Calculated properties

| Formula | System | Method | Remark | Maximum force opposing ejection of the F atom [eV/Å] | Outward normal displacement of F at peak force [angstrom] | Ejection angle from the surface normal as the F clears the surface [deg] | Surface-parallel component of the F kinetic energy at escape [eV] | Slab kinetic energy as the F atom clears the surface [eV] | Largest slab-atom displacement at the moment the ejected F comes clear [angstrom] |
|---|---|---|---|---|---|---|---|---|---|
| initially bare Mo(110), then modified (added F: 7.2 per nm²) | recoil ejection of F from the surface, kick along the outward normal to the F atom, which has 3 F-Mo bonds to the surface and is outermost, 0.84 nm² cell at 0 K, one trajectory after a recoil of 5.733 eV | r²SCAN molecular dynamics | may be off, as the trajectory didn't conserve energy well; the fragment may still share charge with the slab where its flight was stopped | 2.66 | 0.80 | 5 | 0.01 | 0.11 | 0.09 |